Calculated properties

[HSE06] ferroelectric orthorhombic HfO2, Zr–Ti complex (Zr_Hf–Ti_Hf), charge +1, spin 1/2, about C1 symmetry, nucleus: O with 1 Ti at 1.88 Å, 1 Hf at 2.22 Å and 1 Zr at 2.51 Å, 2.3 Å from the atom with the most spin (remark: a lower, rearranged state exists; the electron may be partly the host's own): isotropic hyperfine parameter a for ¹⁷O = -42.5 MHz, anisotropic ¹⁷O hyperfine coupling constant b (A∥ = a + 2b) = -53.9 MHz, ¹⁷O nuclear quadrupole coupling e²Qq/h = -5.12 MHz, quadrupole asymmetry parameter = 0.63, spin-up minus spin-down electron count in the atom's Voronoi cell = 0.337 electrons, s contribution to the site's PAW-sphere spin magnetisation = 0.008 electrons
[DD-PBE0 on HSE06 geometries] quartz (SiO2) (P3221), Cu–Sn complex (Cu_i–Sn_Si), charge +2, spin 1/2, about C1 symmetry, nucleus: O with 2 Si at 1.65 to 1.67 Å and 1 Cu at 2.22 Å, 2.22 Å from the atom with the most spin: isotropic hyperfine parameter a for ¹⁷O = -19.3 MHz, anisotropic ¹⁷O hyperfine coupling constant b (A∥ = a + 2b) = -5.02 MHz, spin-up minus spin-down electron count in the atom's Voronoi cell = 0.022 electrons
[DD-PBE0 on HSE06 geometries] cassiterite (SnO2), Cd atom occupying a Sn lattice site (Cd_Sn), charge 0, spin 1, about D2h symmetry, nucleus: O with 2 Sn at 2.04 Å and 1 Cd at 2.12 Å, 3.02 Å from the atom with the most spin, mean of 2 alike: isotropic hyperfine parameter a for ¹⁷O = -23.3 MHz, anisotropic ¹⁷O hyperfine coupling constant b (A∥ = a + 2b) = -19.2 MHz, ¹⁷O nuclear quadrupole coupling e²Qq/h = 8.35 MHz, spin-up minus spin-down electron count in the atom's Voronoi cell = 0.229 electrons
[DD-PBE0 on HSE06 geometries] α-Al2O3 (R-3c), Ca atom occupying an Al lattice site (Ca_Al), charge +2, spin 3/2, about C3 symmetry, nucleus: O with 4 Al at 1.85 to 1.99 Å, 2.65 Å from the atom with the most spin, mean of 3 alike (remark: the ground state is unsure): isotropic hyperfine parameter a for ¹⁷O = -0.91 MHz, anisotropic ¹⁷O hyperfine coupling constant b (A∥ = a + 2b) = -1.12 MHz, ¹⁷O nuclear quadrupole coupling e²Qq/h = 2.21 MHz, spin-up minus spin-down electron count in the atom's Voronoi cell = 0.017 electrons